DFT results

[r2SCAN+rVV10] orthorhombic Bi3InS6 in Cmc21: isochoric specific heat at 298 K = 0.251 J/(g K)
[r²SCAN] β-bismuth niobate: rms displacement at 298 K (Bi, a) = 0.087 Å, rms displacement at 298 K (Bi, b) = 0.085 Å, rms displacement at 298 K (Bi, c) = 0.090 Å, rms displacement at 298 K (Nb, a) = 0.067 Å, rms displacement at 298 K (Nb, b) = 0.069 Å, rms displacement at 298 K (Nb, c) = 0.065 Å
[r2SCAN+rVV10 and r2SCAN] hexagonal molybdenum ditelluride in P-6m2: largest longitudinal e = 0.30 C/m², largest longitudinal d = 3.3 pC/N, largest shear d = 6.6 pC/N, size of hydrostatic d = 0.0 pC/N, largest longitudinal g = 18.2 mV m/N, largest thickness coupling k2 = 0.4 %
[r2SCAN+rVV10] rhombohedral AgCrTe2 in R3m: rms displacement along one axis at 0 K (Ag) = 0.055 Å, rms displacement along one axis at 0 K (Cr) = 0.045 Å, rms displacement along one axis at 0 K (Te) = 0.039 Å